First-principles data

| crystal | symmetry | case | theory | remark | energy of formation [eV/atom] |
|---|---|---|---|---|---|
| As2S2Se | R-3m | - | r2SCAN | doubtful: it includes the strain energy of another functional's geometry | -0.03 |
| Cs2Pt4SeS5 | Cm | - | PBEsol | - | -0.72 |
| TiNb2Si2 | P4/mbm | - | PBEsol | - | -0.83 |
| WVS4 | Cm | - | RPA@r2SCAN | - | -0.99 |
| SrGeSe2 | Pmc2_1 | - | PBEsol | - | -1.14 |
| Y4CdAuZn2 | Pmm2 | - | MACE-MPA-0 (machine-learned potential) | - | -0.48 |
| Y2Zr2Se3S3 | Pm | - | r2SCAN | - | -1.91 |
| Na2CAs2 | I4/mmm | - | WC | - | 0.28 |
| PbCdSe2 | P3m1 | - | MACE-MPA-0 (machine-learned potential) | - | -0.50 |
| MgZr3Pt2 | P4/mmm | - | MS-PBEl | - | -0.65 |
| InYGa | P-62m | - | PET-MAD-S 1.6 (machine-learned potential) | - | -0.63 |
| CoInRu4 | Pm | - | PBEsol | - | 0.23 |
| Pd8Cd | I4/mmm | - | MACE-MPA-0 (machine-learned potential) | - | -0.12 |
| RhSBr | P3m1 | - | RPA@r2SCAN | - | -0.57 |
| TiSiO4 | Cmmm | - | LDA | - | -3.24 |
| W3Ru2 | R-3m | - | LAK | doubtful: it includes the strain energy of another functional's geometry | 0.31 |
| Na4Al4As3P | P1 | - | LDA | doubtful: it includes the strain energy of another functional's geometry | -0.44 |
| ZrSnMoO6 | Cm | - | rMS-RPBEl | doubtful: it includes the strain energy of another functional's geometry | -1.99 |
| K2Li2CuPdS4 | Cm | - | r2SCAN | - | -0.97 |
| Y3ScGa4O12 | Pm | - | r2SCAN+D3(BJ) | - | -3.03 |
| AuZnInSe3 | Cm | P1 chemical order, 57% hetero-pairs | PBEsol | - | -0.38 |
| I3F | Cmc21 | - | rev-vdW-DF2 | - | -0.75 |
| BaSbO3 | C2/m | - | vdW-DF2 | - | -2.29 |
| Cs2KInH4 | Cm | - | SevenNet-0 (machine-learned potential) | - | -0.16 |